First-principles data

* I6In2Zr (R-3), isolated sheet, 1 layer: HISS electron affinity 3.90 eV
* AlTi2 (P6_3/mmc): DFT (r2SCAN) density of states within about 0.2 eV of the Fermi level 1.031 states/eV per atom
* RuSb2Y6 (P-62m), (10-10) facet, 7.0 Å film: HSE12s calculated band gap 0.00 eV
* ordered Sn0.8Ge0.2SSe (Cm): r2SCAN+rVV10 volume 24.0 Å³ per atom
* CaSbSr (I4/mmm), (100) facet, 9.7 Å film: hybrid DFT (HSE06) electron affinity 2.31 eV
* NbO2 (P-1), (010) surface, 8.6 Å film: optB88-vdW (remark: doubtful: it includes the strain energy of another functional's geometry) surface energy 1.07 J/m²
* CrN5Nb4 (I4/m), (100) facet, 13.7 Å film: DFT (r2SCAN) (remark: doubtful) work function 3.27 eV
* ordered W0.5Mo0.5Si (P4mm): hybrid DFT (HSE06) (remark: doubtful: it includes the strain energy of another functional's geometry) formation energy -0.34 eV per atom